Simulation summary

OH-terminated α-cristobalite SiO2(101), 4.9 single SiOH/nm², reaction Hf-O-H* + SiH(NMe2)3 → Hf-O-SiH(NMe2)2* + HNMe2 (next cycle's ligand exchange; following O-H* + HfCl4 → O-HfCl3* + HCl and then O-HfCl3* + H2O → O-HfCl2(OH)* + HCl and then O-HfCl2(OH)* + H2O → O-HfCl(OH)2* + HCl and then O-HfCl(OH)2* + H2O → O-Hf(OH)3* + HCl; the grafted Hf is bonded to one O and one OH of the surface), 1.63 nm² surface cell / RPBE//r2SCAN+rVV10 (remark: not checked against measurements) / adsorption energy before reaction (negative if bound): 0.30 eV / reaction energy (from the separated reactants to the separated products): -0.67 eV / reaction energy (from the separated reactants to the separated products, at the best site found): -0.67 eV / reaction energy (from the separated reactants to the adsorbed products, before desorption): -0.23 eV / desorption energy of the gaseous product: -0.44 eV
otherwise hydrogen-terminated Si(001) 2x1 surface with non-rebonded SB-type steps, reaction SiH2Cl2(g) → SiH2Cl* + Cl* (dissociative adsorption) at two neighbouring atoms of a step's edge (bare Si and bare Si), 4.73 nm² surface cell / r2SCAN+rVV10 (remark: not checked against measurements) / adsorption energy before reaction (negative if bound): -0.35 eV / reaction energy (from the separated reactants to the product): -2.29 eV